First-principles data

r2SCAN+rVV10 predicts that a Si atom (bonded to 2 H and 2 I) of intact adsorbed SiH2I2 on bare anatase TiO2(101) (coverage 0.86 per nm²) (remark: at best metastable, as a reacted form is lower) has a minimum bond distance r_min(Si–H) of 1.47 Å, a longest Si–H bond of 1.48 Å, a bond distance R(Si–I) of 2.45 Å and a vertical position with respect to the top non-H surface atom prior to adsorption of 2.8 Å.

transition-state theory on RPBE with r2SCAN+rVV10's prefactor gives a single Au adatom at an A step (with a square microfacet) of Mg(0001) (remark: the same calculation in r2SCAN+rVV10 missed its lab check on barriers; the adatom is metastable, as it's lower once it enters or rearranges the surface) a Γ_hop per path for step descent at 25 °C of 1.5e+09 s⁻¹, a Γ_hop per path for step descent at 100 °C of 5.9e+09 s⁻¹, a Γ_hop per path for step descent at 250 °C of 2.9e+10 s⁻¹ and a Γ_hop per path for step descent at 400 °C of 7.2e+10 s⁻¹.

HISS predicts that C_O with an additional H near the a-SiO₂/a-InGaZnO₄ interface, model 2 (3.7 Å deep in a-InGaZnO₄, measured from interface 1) (remark: one site in one model; shallow levels aren't counted; the passivant doesn't stay bonded at the defect; includes a wider rearrangement of the stack; its depth differs with its charge) has a thermodynamically stable charge state with EF at the valence band maximum of amorphous InGaZnO₄ of 7 e and a most stable charge state when EF lies at the CBM of a-InGaZnO₄ of -1 e.

PBEsol predicts that the band of the Hf-N stretch of NH2 bonded to Hf (mixed with the rock of NH2 bonded to Hf and Si; one mode per cell) at the reacting site after the step N-HfCl3* + NH3 → N-HfCl2(NH2)* + HCl (earlier: HfCl4 binds at N-H and loses Cl as HCl) on (0001)-oriented β-Si₃N₄ with 6.0 NH₂ and 6.0 NH surface species per nm² (cell area 1.5 nm²) (remark: not checked against measurements; the product may have lower forms; less sure, as it couples to atoms that were held) has a surface-normal component of the infrared intensity per cell of 2.1 km/mol.